Relaxed structures from a DFT study of Nb on Al's site in Al7BN8 (Cm)

They can include metastable forms and reference structures, such as a clean host or a free molecule. Learned potentials proposed many of the starting structures, and made any amorphous part.

A periodic cell (Al41B6N48Nb, charge -1, atomic moments summing to 0.8 μB), relaxed in r2SCAN with forces of up to 0.29 eV/Å left:
96
Lattice="9.7657 0 0.0055 4.8829 -9.1373 0.0027 -0.0177 0 -10.5579" pbc="T T T"
Al 9.778 -6.092 -10.542
N 12.903 -6.112 -10.508
N 8.01 -3.051 -10.528
Al 4.865 -3.043 -10.54
Al 9.887 -3.049 -10.511
N 3.157 -0.022 -10.534
Al 5.034 -0.01 -10.538
Al 9.686 -0.021 -10.544
N 5.605 -7.643 -9.804
Al 7.464 -7.642 -9.666
N 10.378 -7.597 -9.632
Al 12.299 -7.634 -9.578
Al 2.482 -4.61 -9.619
N 10.367 -4.597 -9.615
N 5.479 -4.549 -9.625
Al 7.365 -4.542 -9.633
N 5.498 -1.555 -9.633
Al 7.381 -1.55 -9.624
Al 2.49 -1.489 -9.616
N 10.372 -1.502 -9.616
Nb 4.916 -7.782 -7.936
N 7.92 -7.743 -7.789
Al 9.892 -7.6 -7.831
N 2.998 -4.614 -7.783
Al 4.904 -4.563 -7.841
N 7.882 -4.489 -7.794
Al 9.792 -4.529 -7.838
N 7.826 -1.813 -7.759
Al 4.996 -1.508 -7.844
Al 9.71 -1.498 -7.848
N 3.084 -1.387 -7.779
N 12.601 -7.261 -7.697
Al 12.368 -9.119 -7.083
N 10.473 -9.13 -6.994
Al 7.352 -6.108 -6.964
N 10.515 -6.018 -6.966
B 12.153 -6.007 -6.962
N 5.665 -3.064 -6.992
B 7.29 -3.087 -7.004
Al 2.463 -2.997 -6.97
N 10.384 -3.015 -6.989
B 2.526 -0.052 -6.956
N 5.488 -6.038 -6.935
N 0.963 -0.134 -6.915
N 7.847 -3.073 -5.376
N 3.036 -0.004 -5.366
Al 9.809 -9.135 -5.279
N 12.911 -9.134 -5.274
N 12.717 -6.044 -5.334
Al 9.744 -3.044 -5.268
Al 4.843 -6.074 -5.233
N 7.989 -6.096 -5.232
Al 9.864 -6.073 -5.227
N 3.111 -3.036 -5.237
Al 4.988 -3.049 -5.247
Al 0.13 -0.025 -5.219
Al 7.381 -7.594 -4.353
N 10.38 -7.627 -4.352
Al 12.26 -7.636 -4.38
N 5.501 -1.503 -4.355
Al 7.378 -1.499 -4.393
N 5.496 -7.595 -4.348
N 5.481 -4.581 -4.326
Al 7.359 -4.603 -4.347
Al 2.473 -4.517 -4.33
N 10.359 -4.529 -4.326
N 10.386 -1.563 -4.324
Al 2.501 -1.548 -4.345
Al 4.956 -7.638 -2.567
Al 9.84 -7.606 -2.576
Al 9.835 -4.58 -2.553
Al 4.948 -4.547 -2.563
Al 4.955 -1.537 -2.579
Al 9.832 -1.527 -2.562
N 12.806 -7.739 -2.536
N 7.923 -7.495 -2.507
N 7.921 -4.703 -2.506
N 3.034 -4.437 -2.488
N 3.041 -1.654 -2.505
N 7.918 -1.42 -2.548
N 5.712 -6.082 -1.751
N 5.694 -0.003 -1.757
B 7.352 -6.086 -1.72
N 10.436 -6.097 -1.706
Al 12.276 -6.111 -1.683
B 2.458 -3.054 -1.694
N 10.589 -3.052 -1.708
N 5.543 -3.042 -1.699
Al 7.385 -3.045 -1.696
N 0.652 -0.019 -1.712
Al 2.495 -0.01 -1.684
B 7.327 -0.018 -1.739
N 7.82 -0.028 -0.219
N 7.899 -6.078 -0.126
N 2.984 -3.05 -0.101
Al 5.029 -6.073 -0.009

A periodic cell (Al41B6N48Nb, charge +1, atomic moments summing to 0.7 μB), relaxed in r2SCAN with forces of up to 0.37 eV/Å left:
96
Lattice="9.7657 0 0.0055 4.8829 -9.1373 0.0027 -0.0177 0 -10.5579" pbc="T T T"
N 3.135 -0.015 -10.553
Al 5.009 -0.009 -10.552
N 12.891 -6.087 -10.545
Al 9.89 -3.05 -10.533
N 8.014 -3.043 -10.536
N 5.519 -7.652 -9.792
Al 7.441 -7.637 -9.708
Al 12.209 -7.571 -9.688
Al 2.482 -4.597 -9.652
Al 7.369 -4.532 -9.652
Al 7.357 -1.563 -9.651
N 10.336 -7.585 -9.64
N 10.37 -4.595 -9.634
N 5.484 -4.549 -9.633
Al 2.493 -1.489 -9.641
N 5.485 -1.548 -9.638
N 10.367 -1.487 -9.622
Nb 5.054 -7.686 -7.897
Al 9.812 -7.615 -7.855
Al 9.828 -4.561 -7.86
Al 4.935 -4.534 -7.859
Al 4.973 -1.505 -7.858
N 7.845 -7.725 -7.82
N 12.737 -7.428 -7.816
N 3.029 -4.684 -7.805
N 7.912 -4.434 -7.809
N 7.9 -1.659 -7.802
Al 9.802 -1.585 -7.849
N 3.063 -1.406 -7.791
N 10.425 -9.119 -6.999
Al 12.275 -9.127 -6.992
Al 7.411 -6.053 -6.968
N 10.568 -6.082 -7.014
B 12.195 -6.047 -7.008
N 10.423 -3.067 -6.989
Al 2.497 -3.048 -6.977
N 5.708 -3.035 -7.011
B 7.331 -3.037 -6.998
N 5.539 -6.021 -6.92
N 0.921 -0.143 -6.926
B 2.512 -0.098 -6.947
N 12.733 -6.082 -5.394
N 7.865 -3.046 -5.406
N 3.013 -0.016 -5.393
N 12.908 -9.136 -5.262
N 8.024 -6.089 -5.25
Al 9.762 -3.058 -5.274
N 3.14 -3.05 -5.257
Al 5.014 -3.041 -5.256
Al 4.904 -0.001 -5.273
Al 4.851 -6.07 -5.214
Al 9.902 -6.089 -5.249
Al 0.122 -0.034 -5.202
N 5.502 -7.595 -4.37
Al 7.39 -7.587 -4.373
N 10.382 -7.638 -4.356
Al 12.255 -7.644 -4.37
Al 7.383 -4.595 -4.364
Al 2.486 -4.53 -4.364
Al 2.51 -1.569 -4.358
N 5.507 -1.499 -4.359
Al 7.381 -1.497 -4.372
N 5.503 -4.577 -4.346
N 10.377 -4.544 -4.349
N 10.392 -1.574 -4.342
Al 4.96 -7.628 -2.589
Al 9.84 -7.603 -2.582
Al 9.84 -4.58 -2.576
Al 4.955 -4.538 -2.582
Al 4.964 -1.534 -2.582
Al 9.841 -1.536 -2.581
N 12.809 -7.743 -2.528
N 7.923 -7.489 -2.528
N 7.925 -4.696 -2.524
N 3.041 -4.438 -2.522
N 3.048 -1.657 -2.521
N 7.926 -1.399 -2.526
N 5.711 -6.082 -1.77
N 0.669 -0.014 -1.754
N 10.597 -9.135 -1.745
B 7.346 -6.082 -1.745
N 10.432 -6.093 -1.72
Al 12.268 -6.09 -1.718
B 2.461 -3.047 -1.72
N 5.549 -3.04 -1.708
Al 7.389 -3.047 -1.705
N 10.597 -3.05 -1.726
Al 2.51 -0.009 -1.72
B 7.335 -0.003 -1.74
N 7.872 -6.077 -0.139
N 2.985 -3.044 -0.115
Al 9.743 -0.058 -0.067
N 7.858 -0.002 -0.123
Al 9.77 -6.076 -0.013
Al 5.011 -6.046 -0.042
Al 4.882 -3.04 0.001

A periodic cell (Al41B6N48Nb, charge +2), relaxed in r2SCAN with forces of up to 0.30 eV/Å left:
96
Lattice="9.7657 0 0.0055 4.8829 -9.1373 0.0027 -0.0177 0 -10.5579" pbc="T T T"
Al 9.727 -0.001 -10.55
Al 5.005 -6.093 -10.545
N 12.895 -6.079 -10.536
N 8.013 -3.064 -10.539
Al 9.889 -3.047 -10.539
N 3.13 -0.002 -10.533
N 5.461 -7.647 -9.633
Al 7.328 -7.611 -9.616
N 10.401 -7.518 -9.592
Al 12.333 -7.544 -9.604
Al 2.484 -4.601 -9.634
N 5.488 -4.56 -9.63
N 10.373 -4.583 -9.627
Al 7.366 -4.542 -9.63
N 5.521 -1.624 -9.598
Al 7.452 -1.601 -9.605
Al 2.447 -1.53 -9.618
N 10.344 -1.492 -9.63
Al 4.944 -4.592 -7.85
N 7.914 -7.737 -7.808
Al 4.952 -7.608 -7.835
Al 9.816 -7.602 -7.784
N 12.802 -7.491 -7.78
N 3.031 -4.703 -7.798
Al 9.829 -4.548 -7.847
N 7.916 -4.441 -7.795
N 7.92 -1.654 -7.782
Al 4.936 -1.54 -7.789
Al 9.836 -1.533 -7.831
N 3.034 -1.407 -7.81
N 5.539 -6.095 -6.99
Al 7.374 -6.082 -6.974
N 10.588 -6.078 -7.01
B 12.218 -6.079 -6.979
Al 2.492 -3.061 -6.977
N 5.706 -3.062 -7.011
B 7.336 -3.065 -6.982
N 10.423 -3.045 -6.986
N 0.826 0 -7.014
B 2.441 -0.004 -6.99
N 5.537 -0.003 -7.008
Al 7.382 -0.004 -6.975
N 12.743 -6.088 -5.394
N 7.86 -3.056 -5.396
N 2.979 -0.004 -5.413
Al 4.876 -6.093 -5.276
N 8.021 -6.095 -5.256
Al 9.895 -6.076 -5.26
Al 5.012 -3.066 -5.26
N 3.139 -3.048 -5.258
Al 9.758 -3.047 -5.272
Al 0.124 -0.003 -5.258
Al 4.876 -0.002 -5.283
N 8.016 -0.002 -5.256
N 5.49 -7.592 -4.358
Al 7.364 -7.584 -4.389
N 10.383 -7.636 -4.381
Al 12.265 -7.647 -4.379
N 5.496 -4.601 -4.352
Al 7.375 -4.609 -4.366
Al 2.493 -4.534 -4.369
N 10.379 -4.542 -4.351
Al 2.481 -1.559 -4.39
N 5.501 -1.505 -4.383
Al 7.384 -1.496 -4.381
N 10.373 -1.548 -4.354
Al 4.966 -7.622 -2.586
Al 9.806 -7.549 -2.647
Al 4.957 -4.567 -2.584
Al 9.84 -4.575 -2.583
Al 4.922 -1.593 -2.649
Al 9.85 -1.52 -2.583
N 12.81 -7.759 -2.517
N 7.913 -7.496 -2.527
N 7.921 -4.701 -2.514
N 3.038 -4.443 -2.517
N 3.028 -1.648 -2.529
N 7.928 -1.385 -2.518
N 5.723 -0.002 -1.856
Al 2.475 -0.003 -1.754
B 7.414 -0.004 -1.797
N 5.712 -6.09 -1.737
B 7.331 -6.083 -1.728
N 10.425 -6.103 -1.712
Al 12.271 -6.094 -1.702
B 2.446 -3.062 -1.731
N 5.542 -3.038 -1.714
Al 7.387 -3.05 -1.704
N 10.593 -3.049 -1.732
N 0.647 -0.002 -1.704
N 7.865 -6.103 -0.112
N 2.981 -3.039 -0.115
N 7.796 -0.004 -0.107
Al 9.748 -6.021 -0.014
Al 4.864 -3.121 -0.017
Nb 5.112 -0.001 -0.002

A periodic cell (Al41B6N48Nb, atomic moments summing to 1.4 μB), relaxed in r2SCAN with forces of up to 0.28 eV/Å left:
96
Lattice="9.7657 0 0.0055 4.8829 -9.1373 0.0027 -0.0177 0 -10.5579" pbc="T T T"
Al 5.001 -6.112 -10.539
N 12.895 -6.085 -10.54
N 8.012 -3.058 -10.541
Al 9.884 -3.03 -10.537
N 3.08 -0.003 -10.499
Al 7.357 -7.655 -9.635
N 5.461 -7.65 -9.629
Al 12.266 -7.532 -9.593
Al 2.472 -4.602 -9.648
N 5.482 -4.583 -9.639
N 10.365 -4.557 -9.637
Al 7.354 -4.542 -9.645
Al 7.383 -1.61 -9.596
Al 2.475 -1.488 -9.637
N 10.343 -1.492 -9.627
N 10.39 -7.407 -9.538
N 5.507 -1.733 -9.542
Al 4.945 -4.587 -7.863
Al 9.829 -4.554 -7.86
N 7.899 -7.74 -7.782
Al 4.952 -7.604 -7.846
Al 9.808 -7.594 -7.812
N 12.807 -7.485 -7.767
N 3.027 -4.697 -7.802
N 7.912 -4.447 -7.8
N 7.923 -1.659 -7.77
Al 4.926 -1.547 -7.814
Al 9.835 -1.537 -7.843
N 3.018 -1.404 -7.784
N 5.533 -6.09 -6.988
Al 7.369 -6.088 -6.977
N 10.584 -6.066 -6.989
B 12.212 -6.082 -6.979
Al 2.486 -3.055 -6.979
N 5.701 -3.074 -6.992
B 7.329 -3.062 -6.982
N 10.416 -3.05 -6.985
N 0.813 -0.002 -7.011
B 2.44 -0.003 -6.994
N 5.527 -0.002 -7.011
Al 7.37 -0.003 -6.986
N 12.747 -6.084 -5.391
N 7.864 -3.06 -5.394
N 2.979 -0.003 -5.4
Al 4.877 -6.094 -5.274
N 8.011 -6.089 -5.252
Al 9.885 -6.07 -5.255
N 3.128 -3.054 -5.254
Al 5.002 -3.072 -5.258
Al 9.76 -3.048 -5.271
Al 0.12 -0.002 -5.261
Al 4.878 -0.003 -5.287
N 8.008 -0.003 -5.259
N 5.501 -7.593 -4.367
Al 7.375 -7.588 -4.373
N 10.376 -7.624 -4.393
Al 12.258 -7.641 -4.381
Al 7.374 -4.606 -4.357
Al 2.492 -4.538 -4.36
Al 2.492 -1.555 -4.376
N 5.494 -1.518 -4.395
Al 7.376 -1.503 -4.383
N 10.383 -1.548 -4.364
N 5.495 -4.603 -4.345
N 10.378 -4.538 -4.342
Al 4.984 -7.626 -2.589
Al 9.818 -7.583 -2.629
Al 4.957 -4.561 -2.573
Al 9.84 -4.58 -2.571
Al 4.934 -1.559 -2.631
Al 9.867 -1.516 -2.586
N 12.842 -7.734 -2.547
N 7.915 -7.496 -2.526
N 7.923 -4.694 -2.515
N 3.041 -4.45 -2.518
N 3.032 -1.648 -2.529
N 7.959 -1.41 -2.549
N 5.811 -0.002 -1.986
B 7.384 -0.003 -1.867
N 5.711 -6.092 -1.738
B 7.333 -6.089 -1.713
N 10.424 -6.106 -1.71
Al 12.271 -6.105 -1.702
B 2.451 -3.055 -1.715
N 5.541 -3.035 -1.712
Al 7.388 -3.039 -1.704
N 10.594 -3.048 -1.735
N 0.654 -0.002 -1.711
Al 2.511 -0.003 -1.67
N 7.85 -6.091 -0.123
N 2.967 -3.053 -0.127
N 7.784 -0.003 -0.12
Al 9.736 -6.038 0.005
Al 4.853 -3.103 0.003
Nb 5.306 -0.001 -0.026
Al 9.735 -0.002 0.006

A periodic cell (Al41B6N48Nb, charge -2), relaxed in r2SCAN with forces of up to 0.34 eV/Å left:
96
Lattice="9.7657 0 0.0055 4.8829 -9.1373 0.0027 -0.0177 0 -10.5579" pbc="T T T"
Al 4.98 -6.093 -10.527
N 12.871 -6.116 -10.529
N 7.988 -3.027 -10.532
Al 9.863 -3.049 -10.525
Al 9.735 -0.002 -10.49
N 3.073 -0.003 -10.417
N 7.884 -0.001 -10.222
Al 2.453 -4.611 -9.67
Al 7.337 -4.533 -9.666
N 5.483 -7.607 -9.605
Al 7.362 -7.646 -9.63
N 10.355 -7.485 -9.553
N 10.341 -4.6 -9.645
N 5.458 -4.541 -9.647
N 5.473 -1.655 -9.559
Al 2.48 -1.498 -9.633
N 10.366 -1.534 -9.603
Al 12.243 -7.544 -9.521
Al 7.36 -1.597 -9.526
Al 4.924 -4.562 -7.871
Al 9.808 -4.579 -7.868
N 7.874 -7.739 -7.752
Al 4.93 -7.588 -7.845
Al 9.78 -7.622 -7.833
N 3.005 -4.693 -7.814
N 7.891 -4.452 -7.811
Al 9.813 -1.554 -7.843
Al 4.899 -1.52 -7.838
N 2.993 -1.405 -7.755
N 12.781 -7.435 -7.7
N 7.898 -1.709 -7.705
N 5.509 -6.067 -6.987
Al 7.346 -6.079 -6.983
N 10.555 -6.087 -6.981
B 12.198 -6.093 -6.966
Al 2.464 -3.065 -6.987
N 5.674 -3.053 -6.984
B 7.315 -3.05 -6.969
N 10.393 -3.073 -6.984
N 0.779 -0.002 -7.019
B 2.422 -0.004 -6.994
N 5.511 -0.002 -6.988
Al 7.352 -0.003 -6.991
N 12.717 -6.072 -5.382
N 7.835 -3.072 -5.386
N 2.966 -0.004 -5.39
Al 4.851 -6.085 -5.272
N 7.99 -6.065 -5.266
N 3.108 -3.078 -5.27
Al 9.734 -3.057 -5.27
Al 0.092 -0.003 -5.268
Al 4.86 -0.003 -5.26
N 7.974 -0.003 -5.26
Al 9.857 -6.085 -5.237
Al 4.975 -3.057 -5.241
N 5.499 -7.592 -4.413
Al 7.358 -7.565 -4.397
Al 12.222 -7.625 -4.399
Al 2.474 -1.579 -4.4
N 10.381 -1.55 -4.409
Al 7.342 -1.519 -4.401
N 10.331 -7.631 -4.342
N 5.47 -4.599 -4.342
Al 7.348 -4.602 -4.342
Al 2.466 -4.541 -4.345
N 10.354 -4.543 -4.338
N 5.45 -1.512 -4.344
N 12.986 -7.728 -2.64
Al 5.126 -7.621 -2.59
N 7.761 -7.352 -2.567
Al 9.809 -4.621 -2.562
Al 4.927 -4.52 -2.565
N 2.877 -1.792 -2.571
Al 10.009 -1.52 -2.585
N 8.104 -1.417 -2.639
Al 9.688 -7.693 -2.529
N 7.898 -4.644 -2.515
N 3.019 -4.5 -2.517
Al 4.806 -1.448 -2.532
B 7.56 -0.002 -2.3
N 6.191 -0.003 -2.082
B 2.402 -3.089 -1.75
Al 12.273 -6.171 -1.709
B 7.284 -6.055 -1.749
N 10.425 -6.148 -1.731
N 5.669 -6.034 -1.723
N 10.551 -3.106 -1.719
N 5.54 -2.991 -1.734
Al 7.389 -2.971 -1.712
N 0.725 -0.001 -1.667
Al 2.705 -0.003 -1.645
Nb 5.37 0 -0.315
N 7.835 -6.074 -0.123
N 2.953 -3.071 -0.128
Al 9.72 -6.117 -0.014
Al 4.838 -3.026 -0.016

A periodic cell (Al41B6N48Nb, charge -2, atomic moments summing to 1.3 μB), relaxed in r2SCAN with forces of up to 0.11 eV/Å left:
96
Lattice="9.7657 0 0.0055 4.8829 -9.1373 0.0027 -0.0177 0 -10.5579" pbc="T T T"
Al 4.843 -3.101 -10.551
Al 4.993 -6.125 -10.529
N 12.887 -6.148 -10.512
Al 9.726 -6.041 -10.547
N 8.004 -2.994 -10.514
Al 9.875 -3.017 -10.526
N 3.138 -0.003 -10.496
Al 9.661 -0.002 -10.507
Al 7.388 -7.657 -9.631
N 5.503 -7.639 -9.635
Al 2.471 -4.639 -9.639
N 5.477 -4.589 -9.64
N 10.361 -4.553 -9.638
Al 7.353 -4.503 -9.636
Al 2.504 -1.487 -9.632
N 10.383 -1.502 -9.631
Al 12.302 -7.695 -9.509
N 10.383 -7.393 -9.531
N 5.5 -1.751 -9.534
Al 7.418 -1.447 -9.513
Al 4.885 -7.642 -7.868
Al 4.931 -4.603 -7.86
Al 9.815 -4.54 -7.857
Al 9.765 -1.5 -7.865
N 7.916 -7.753 -7.769
Al 9.833 -7.585 -7.805
N 3.019 -4.635 -7.799
N 7.905 -4.508 -7.797
Al 4.953 -1.557 -7.807
N 3.035 -1.391 -7.771
N 12.767 -7.298 -7.674
N 7.882 -1.844 -7.679
Al 7.415 -0.002 -7.179
N 5.522 -6.115 -6.991
Al 7.356 -6.122 -6.975
N 10.562 -6.029 -6.971
B 12.217 -6.03 -6.962
N 5.68 -3.113 -6.973
B 7.332 -3.112 -6.964
Al 2.472 -3.021 -6.977
N 10.404 -3.026 -6.989
N 0.837 -0.003 -7.006
B 2.453 -0.004 -7.001
N 5.541 -0.002 -7.016
N 12.743 -6.036 -5.362
N 7.859 -3.106 -5.366
N 2.998 -0.003 -5.384
Al 4.87 -6.1 -5.277
Al 9.869 -6.058 -5.251
Al 4.986 -3.083 -5.253
Al 9.752 -3.042 -5.275
Al 0.108 -0.002 -5.28
Al 4.898 -0.002 -5.3
N 8.002 -0.002 -5.343
N 7.995 -6.095 -5.236
N 3.112 -3.047 -5.239
Al 7.376 -1.506 -4.451
N 5.503 -7.602 -4.368
Al 7.375 -7.599 -4.364
N 10.372 -7.615 -4.404
Al 12.258 -7.636 -4.448
Al 2.491 -1.544 -4.367
N 5.49 -1.526 -4.406
N 10.386 -1.54 -4.365
N 5.485 -4.611 -4.331
Al 7.365 -4.614 -4.331
Al 2.482 -4.529 -4.333
N 10.368 -4.53 -4.328
N 12.839 -7.712 -2.633
Al 4.975 -7.634 -2.59
Al 9.82 -7.588 -2.632
Al 4.952 -4.564 -2.56
Al 9.835 -4.578 -2.557
Al 4.937 -1.553 -2.634
Al 9.859 -1.508 -2.587
N 7.957 -1.432 -2.635
N 7.916 -7.496 -2.519
N 7.919 -4.69 -2.491
N 3.037 -4.453 -2.493
N 3.033 -1.647 -2.523
N 5.787 -0.001 -2.014
B 7.399 -0.004 -1.928
N 5.706 -6.094 -1.732
B 7.335 -6.078 -1.692
N 10.427 -6.109 -1.711
Al 12.278 -6.141 -1.688
B 2.453 -3.066 -1.694
N 5.544 -3.033 -1.714
Al 7.394 -3.003 -1.689
N 10.589 -3.046 -1.729
N 0.655 -0.002 -1.695
Al 2.512 -0.003 -1.649
N 7.776 -0.003 -0.409
N 7.856 -6.07 -0.124
N 2.974 -3.073 -0.128
Nb 5.433 -0.005 0.003

A periodic cell (Al41B6N48Nb, charge -4, atomic moments summing to 1.3 μB), relaxed in r2SCAN with forces of up to 0.15 eV/Å left:
96
Lattice="9.7657 0 0.0055 4.8829 -9.1373 0.0027 -0.0177 0 -10.5579" pbc="T T T"
N 12.865 -6.16 -10.494
Al 4.97 -6.109 -10.527
N 7.982 -2.982 -10.497
Al 9.852 -3.033 -10.524
Al 9.704 -0.002 -10.548
Al 7.39 -7.652 -9.695
N 5.496 -7.634 -9.653
Al 2.506 -1.492 -9.698
Al 12.225 -4.653 -9.609
N 5.464 -4.58 -9.624
N 10.348 -4.562 -9.622
Al 7.342 -4.49 -9.611
N 10.377 -1.508 -9.649
Al 12.302 -7.716 -9.501
N 10.386 -7.401 -9.531
N 5.505 -1.741 -9.536
Al 7.42 -1.425 -9.505
Al 4.883 -7.64 -7.881
Al 9.765 -1.503 -7.878
N 7.91 -7.736 -7.844
Al 9.826 -7.597 -7.806
N 3.015 -4.638 -7.773
Al 4.927 -4.599 -7.845
N 7.901 -4.505 -7.77
Al 9.811 -4.544 -7.842
Al 4.945 -1.546 -7.81
N 3.029 -1.409 -7.848
N 12.769 -7.294 -7.666
N 7.884 -1.848 -7.67
Al 7.407 -0.002 -7.161
B 2.455 -0.002 -7.066
N 5.525 -6.119 -6.992
Al 7.364 -6.147 -6.962
N 10.558 -6.033 -6.966
N 5.676 -3.109 -6.968
Al 2.48 -2.995 -6.966
N 10.407 -3.022 -6.99
N 0.812 -0.002 -7.048
N 5.532 -0.002 -6.989
B 12.228 -6.027 -6.947
B 7.343 -3.115 -6.95
N 2.961 -0.003 -5.596
N 12.758 -6.029 -5.354
N 7.875 -3.114 -5.357
Al 4.893 -6.11 -5.264
Al 9.775 -3.032 -5.261
Al 0.139 -0.002 -5.288
N 8.02 -0.003 -5.337
N 7.995 -6.135 -5.217
Al 9.866 -6.064 -5.24
Al 4.983 -3.078 -5.243
N 3.112 -3.008 -5.221
Al 4.836 -0.003 -5.242
N 5.534 -7.609 -4.372
N 10.398 -7.601 -4.408
Al 12.27 -7.637 -4.432
N 5.516 -1.542 -4.41
Al 7.388 -1.507 -4.434
N 10.416 -1.533 -4.37
Al 7.446 -7.722 -4.289
N 5.486 -4.61 -4.326
Al 7.37 -4.633 -4.318
Al 2.488 -4.509 -4.321
N 10.369 -4.532 -4.323
Al 2.562 -1.42 -4.293
Al 9.714 -7.684 -2.657
Al 4.831 -1.459 -2.659
N 12.881 -7.722 -2.626
Al 5.025 -7.617 -2.59
Al 4.929 -4.53 -2.552
Al 9.909 -1.526 -2.588
N 8 -1.422 -2.629
N 7.9 -4.618 -2.48
Al 9.812 -4.612 -2.549
N 3.02 -4.524 -2.482
N 7.841 -7.268 -2.417
N 2.957 -1.875 -2.422
N 5.873 -0.003 -2.011
B 7.444 -0.002 -1.926
Al 2.6 -0.003 -1.833
N 10.403 -6.161 -1.721
Al 12.258 -6.187 -1.686
N 5.671 -6.04 -1.711
B 7.323 -6.008 -1.681
B 2.439 -3.135 -1.684
N 10.554 -3.102 -1.708
N 5.519 -2.981 -1.723
Al 7.374 -2.955 -1.689
N 0.697 -0.002 -1.721
N 7.819 -0.002 -0.394
N 7.848 -6.019 -0.083
N 2.966 -3.123 -0.087
Al 9.735 -6.051 0.005
Al 4.852 -3.091 0.003
N 3.155 -0.003 -0.017
Nb 5.435 -0.002 -0.032

A periodic cell (Al41B6N48Nb, charge -3, atomic moments summing to 0.5 μB), relaxed in r2SCAN with forces of up to 0.25 eV/Å left:
96
Lattice="9.7657 0 0.0055 4.8829 -9.1373 0.0027 -0.0177 0 -10.5579" pbc="T T T"
Al 4.967 -6.086 -10.527
N 12.859 -6.12 -10.524
Al 9.849 -3.056 -10.524
N 7.976 -3.022 -10.528
Al 9.743 -0.002 -10.499
N 3.057 -0.003 -10.436
N 7.892 -0.001 -10.221
Al 12.212 -4.616 -9.655
Al 7.329 -4.526 -9.657
Al 2.478 -1.5 -9.653
N 5.478 -7.601 -9.613
Al 7.36 -7.643 -9.65
N 10.334 -4.604 -9.642
N 5.451 -4.536 -9.645
N 10.36 -1.54 -9.61
N 10.352 -7.478 -9.538
Al 12.234 -7.55 -9.519
N 5.47 -1.661 -9.545
Al 7.351 -1.591 -9.524
Al 4.927 -7.588 -7.852
Al 4.924 -4.562 -7.869
Al 9.808 -4.579 -7.866
N 7.87 -7.732 -7.78
Al 9.777 -7.626 -7.822
N 3.005 -4.691 -7.807
N 7.89 -4.454 -7.804
Al 9.809 -1.554 -7.85
Al 4.895 -1.516 -7.827
N 2.989 -1.413 -7.784
N 12.779 -7.435 -7.698
N 7.895 -1.709 -7.703
N 5.512 -6.07 -6.989
Al 7.351 -6.092 -6.977
N 10.559 -6.08 -6.981
B 12.204 -6.089 -6.961
Al 2.468 -3.052 -6.98
N 5.677 -3.06 -6.984
B 7.321 -3.054 -6.964
N 10.396 -3.07 -6.986
N 0.769 -0.002 -7.04
B 2.423 -0.003 -7.023
N 5.504 -0.002 -6.964
Al 7.345 -0.003 -6.979
N 2.945 -0.003 -5.491
N 12.737 -6.063 -5.384
N 7.855 -3.08 -5.389
Al 4.871 -6.093 -5.267
N 7.995 -6.082 -5.256
N 3.112 -3.061 -5.259
Al 9.755 -3.05 -5.264
Al 0.117 -0.002 -5.272
N 7.994 -0.003 -5.259
Al 9.862 -6.078 -5.239
Al 4.98 -3.064 -5.243
Al 4.83 -0.003 -5.207
N 5.522 -7.597 -4.409
Al 7.401 -7.617 -4.358
N 10.365 -7.603 -4.365
Al 12.237 -7.619 -4.407
Al 2.518 -1.526 -4.361
N 5.484 -1.539 -4.366
Al 7.356 -1.526 -4.408
N 10.404 -1.545 -4.405
N 5.475 -4.603 -4.338
Al 7.354 -4.611 -4.336
Al 2.473 -4.532 -4.337
N 10.359 -4.539 -4.334
Al 9.653 -7.752 -2.567
N 12.992 -7.734 -2.641
Al 5.144 -7.614 -2.587
Al 9.801 -4.639 -2.557
Al 4.918 -4.503 -2.56
Al 10.028 -1.529 -2.583
Al 4.772 -1.391 -2.57
N 8.111 -1.41 -2.64
N 7.74 -7.28 -2.523
N 7.892 -4.615 -2.51
N 3.012 -4.529 -2.51
N 2.857 -1.863 -2.527
B 7.551 -0.002 -2.311
N 6.174 -0.004 -2.104
N 10.41 -6.178 -1.737
Al 12.258 -6.193 -1.711
N 5.653 -6.012 -1.713
B 7.275 -6.024 -1.732
B 2.394 -3.12 -1.732
N 10.537 -3.129 -1.709
N 5.525 -2.963 -1.739
Al 7.374 -2.95 -1.714
N 0.732 -0.001 -1.674
Al 2.735 -0.002 -1.69
Nb 10.27 -9.136 -0.301
N 7.828 -6.053 -0.11
N 2.945 -3.091 -0.115
Al 9.711 -6.126 -0.018
Al 4.829 -3.016 -0.02
